Computed values

In the lab, Ag2HgSnS4 (Pmn21) shows a band gap of 1.32 eV (wurtzite-stannite). In the lab, Ag2HgSnS4 (orthorhombic) shows a density of 5.774 g/cm³ (calculated from lattice parameters, X-ray). With HSE06+D3, we obtain for Ag₂HgSnS₄ (space group Pmn2₁) a calculated least direct gap of 1.12 eV, a calculated band gap with spin-orbit coupling of 1.11 eV, a density of 5.79 g/cm³ and an energy above competing phases of -8 meV/atom. Calculations on brownmillerite Sr₂In₂O₅ with HSEsol yield a calculated least direct gap of 2.32 eV, a density of 5.92 g/cm³ and an energy above competing phases of 43 meV/atom. Experimentally, Mg2GeO4 (spinel, Fd-3m) has an optical gap of 5.1 eV (film, spectroscopic ellipsometry). Calculations on Mg₂GeO₄ (space group Fd3̄m) with r²SCAN yield a calculated least direct gap of 4.12 eV. With HSE06, we obtain for Ca₂GdRuO₆ (space group C2/m) a calculated least direct gap of 2.50 eV. With HSE06, we obtain for Cs₂GeSe₃ (space group C2/m) a calculated least direct gap of 2.79 eV. With HSE06, we obtain for C₄N₄Te (space group P2₁2₁2₁) a calculated least direct gap of 2.25 eV. With HSE06, we obtain for Cd₂B₂O₅ (space group P1̄) a calculated least direct gap of 4.38 eV. Measurements on Sr3Al2O6 (Pa-3) find a band gap of 6.3 eV. With HSE06, we obtain for Sr3Al2O6 (space group P21/c) a calculated least direct gap of 4.49 eV. Calculations on CaV₂O₅ (space group Pmmn) with HSE06 yield a calculated least direct gap of 3.38 eV, a density of 3.65 g/cm³ and an energy above competing phases of -24 meV/atom. Calculations on ZnInGaSe4 (space group I-4) with HSE06 yield a calculated least direct gap of 2.17 eV and a calculated band gap with spin-orbit coupling of 2.03 eV. Calculations on CaGa₂B₂O₇ (space group Cmcm) with r²SCAN yield a calculated least direct gap of 4.94 eV. Calculations on B3 MgS with HSE06 yield a calculated least direct gap of 4.55 eV.